First-principles data

Calculations on the Ag4CuAl3 (110) surface (No. 10) (4.9 Å thin film) with DFT (r2SCAN) (remark: doubtful: the cells may differ in a second way, such as a distortion that only some of them made, so their differences needn't come from the stated change) yield a surface energy σ of 0.77 J m⁻².
With DFT (r2SCAN), we obtain for the (100) surface of ScIn3GaN5 (Imm2) (5.2 Å film) a ⟨d_NN⟩ of 2.037 Å, a film thickness measured between the outermost atomic centers of 3.622 Å and a smallest interatomic separation of 1.914 Å.
Calculations on the Ba5Sr4Mg (101) surface (No. 123) (12.9 Å thin film) with vdW-DF-cx (remark: doubtful) yield a WF of 0.61 eV.
With DFT (r2SCAN), we obtain for the Mg2Tl (10-10) surface (No. 189) (7.0 Å thin film) a ⟨d_NN⟩ of 2.977 Å, a film thickness measured between the outermost atomic centers of 5.218 Å and a smallest interatomic separation of 2.906 Å.
Calculations on a neutral scandium-on-tellurium antisite (ScTe) in Sc2Te (No. 139) (supercell of 30 atoms, under scandium-rich conditions) with SOGGA (remark: doubtful: it includes the strain energy of another functional's geometry) yield an E_f of 1.50 eV.
Calculations on the (11-20) surface of FrRuF6 (R-3m) (12.2 Å film) with hybrid DFT (HSE06) yield a largest on-site spin moment of 1.895 μ_B.
With DFT (r2SCAN), we obtain for HfZrTi2As2 (No. 107) an average DOS within approximately ±0.4 eV of the Fermi level of 0.530 states/eV per atom.
With MS2, we obtain for the (001) surface of YScN2 (I41/amd) (9.3 Å film) an ionization potential (IP) of 3.30 eV.
Calculations on the (110) surface of MgNi2Al (Fm-3m) (6.2 Å film) with BLYP yield a WF of 3.97 eV.
Calculations on the Mg2Cd3Se2Te3 (100) surface (No. 44) (8.9 Å thin film) with SCAN+rVV10 (remark: doubtful: it includes the strain energy of another functional's geometry) yield a surface energy σ of 0.40 J m⁻².
With HSEsol, we obtain for the HfTaSi (001) surface (No. 139) (21.7 Å thin film) a computed energy gap of 0.00 eV.
Calculations on Ba3AsPS8 (No. 156) with DFT (r2SCAN) yield a cell volume per atom of 26.5 Å³/atom.
With hybrid DFT (HSE06), we obtain for the (100) surface of Nb2WTiO8 (Cmmm) (6.8 Å film) a WF of 3.97 eV.
Calculations on substitutional niobium on the hafnium site (NbHf) in HfTi5N5 (No. 12) (on 1 of 4 sublattice sites) with r2SCAN+SOC (remark: doubtful: it includes the strain energy of another functional's geometry) yield a substitutional energy of 1.30 eV.
Calculations on substitutional calcium on the yttrium site (CaY) in YRuCu (No. 12) (on 1 of 12 sublattice sites) with DFT (r2SCAN) yield an a of 9.302 Å, a cell parameter along the b axis of 5.126 Å, a cell parameter along the c axis of 5.110 Å, an avg. dopant–NN distance (16 neighbors) of 3.118 Å and an atomic volume change ΔΩ/Ω_0 of 0.032 %.
Calculations on the MgCu2In (110) surface (No. 225) (11.1 Å thin film) with hybrid DFT (HSE06) (remark: doubtful: it includes the strain energy of another functional's geometry) yield a surface energy σ of 0.93 J m⁻².
With DFT (r2SCAN), we obtain for a neutral gold-on-vanadium antisite (Au(V)) in Ti5VAu2 (No. 115) (32-site supercell) an average DOS within approximately ±0.4 eV of the Fermi level of 0.937 states/eV per atom.
Calculations on the Nb3WMo8 (001) surface (No. 71) (14.2 Å thin film) with HSEsol yield an average DOS within approximately ±0.2 eV of the Fermi level of 0.522 states/eV per atom.
Calculations on Ti2Cl3I3 (No. 38) with DFT (LDA) yield a largest on-site spin moment of 0.000 μ_B.
With TM, we obtain for the (001) surface of In2S2Se (C2/c) (8.9 Å film) (remark: doubtful: it includes the strain energy of another functional's geometry) a surface energy σ of 0.09 J m⁻².
Calculations on substitutional tungsten on the molybdenum site (WMo) in Hf2MoPd (No. 123) (on 1 of 8 sublattice sites) with DFT (r2SCAN) yield an average DOS within approximately ±0.4 eV of the Fermi level of 0.644 states/eV per atom.
With DFT (PBEsol), we obtain for the (010) surface of Cd4ZnS4Se (Imm2) (8.1 Å film) a surface energy σ of 0.40 J m⁻².
With DFT (r2SCAN), we obtain for LaCoIr (Imma) an a of 5.210 Å, a cell parameter along the b axis of 5.470 Å and a cell parameter along the c axis of 7.339 Å.
With vdW-DF-C09, we obtain for Y4Ir2Pd (No. 12) an average DOS within approximately ±0.4 eV of the Fermi level of 0.540 states/eV per atom.